the reaction SiH4* → SiH3* + H* on Si-terminated NbSi2(10-12) precovered with 7.8 CH3O per nm², 1.53 nm² cell / RPBE//rev-vdW-DF2 (remark: the surface itself rearranges; the layer rearranges into a higher form than its reference, and a lower one may exist; no saddle was found on the path; it binds differently on the clean surface) / ΔE$_{max}$ of the proposed path (covered − clean surface, gas-phase reference): 1.48 eV
the reaction MoBr4* → MoBr3* + Br* on Mo(110) precovered with 23.2 B per nm², 1.12 nm² cell / r²SCAN+rVV10//rev-vdW-DF2 (remark: the same calculation in rev-vdW-DF2 missed its lab check on clean surfaces' barriers; the clean surface's value is doubtful; no saddle was found on the path) / ΔE$_{max}$ of the proposed path (covered − clean surface, gas-phase reference): 5.54 eV